First-principles data

With r²SCAN, we obtain for tetragonal MnFeSi2 in P4/mmm an average Bader volume of Mn of 10.3 Å³, an average Bader volume of Fe of 10.9 Å³ and an average Bader volume of Si of 10.2 Å³.
With r²SCAN, we obtain for orthorhombic Ni5Pd6Cu in Immm a DOS at E_F of 1.11 per eV per atom.
Calculations on Ag2PbNpBr8 in P-1 with r²SCAN+rVV10 yield a magnitude of the Np spin magnetic moment with spin-orbit coupling of 2.83 μ_B and a total spin mag. moment incl. SO coupling of 2.88 μB per formula unit.
Calculations on monoclinic Zr5TaN6 in C2/m with r²SCAN yield an average Bader volume of Zr of 11.3 Å³, an average Bader volume of Ta of 11.8 Å³ and an average Bader volume of N of 12.1 Å³.